Calculated properties

At the PBEsol+DMFT level, the AlNb₂Ta (110) surface [P4/mmm, tetragonal] (4.8 Å thick film) shows a highest long-lived on-site d-electron moment in the paramagnetic (PM) phase of 0.167 Bohr magnetons, an instantaneous d-shell moment (maximum over sites) of 1.765 Bohr magnetons and a mass enhancement factor of 1.078.
At the LDA level, the Au₂Cs₃Br (110) surface [P4/mmm, tetragonal] (11.9 Å thick film) shows an EA of 2.39 eV.
At the r2SCAN level, the (010) surface of SnGeTe2 [Cm] (6.4 Å film) shows an EA of 4.22 eV.
According to HSE12, the CrSbS₃ (001) surface [Pnma, orthorhombic] (6.3 Å thick film) has a largest local spin magnetic moment μ_spin of 3.021 Bohr magnetons.
At the rev-vdW-DF2 level, substitutional Ir on the Co site (Ir_{Co}) in CoW [P6₃/mmc, hexagonal] (sublattice concentration 1/18) (remark: doubtful: it includes the strain energy of another functional's geometry) shows a substitution energy of 0.03 eV.
According to PBEsol, the (110) surface of NH4At [P-43m] (9.2 Å film) has a surface energy σ of 0.15 J/m².
According to DSH, substitutional Si on the N site (Si_{N}) (site 1 of 3) in Al₂Ga₃InN₆ [C2, monoclinic] (sublattice concentration 1/18) has a calculated gap between the highest occupied and lowest unoccupied levels of 1.593 eV, a net magnetic moment of the simulation cell (spin only) of 1 Bohr magnetons and a largest local spin magnetic moment μ_spin of 0.219 Bohr magnetons.
At the BEEF-vdW level, Ru₆Mn₃CrNb₂ [C2/m, monoclinic] (remark: doubtful: it includes the strain energy of another functional's geometry) shows a mixing energy relative to NbMnRu₂ and CrMnRu₂ in the P4/mmm structure of 11.43 meV per atom.
At the PBEsol level, ordered KPbAs₀.₅Sb₀.₅ [P3m1, trigonal] shows a CBM effective mass of 0.29 m_e.
According to r2SCAN, ordered Ge₁.₂₅Si₁.₇₅C [P1, triclinic] has a D(E) averaged from about 0.4 eV below to about 0.4 eV above EF of 0.106 states/eV per atom.
According to PBEsol, the Y₄La (10-11) surface [R-3m, rhombohedral] (9.2 Å thick film) has a workfunction of 3.08 eV.
At the HSE06 level, substitutional Ir on the Co site (Ir_{Co}) (site 2 of 4) in Co₄Si₅ [P2₁/m, monoclinic] (sublattice concentration 1/16) shows a D(E) averaged from about 0.4 eV below to about 0.4 eV above EF of 0.127 states/eV per atom.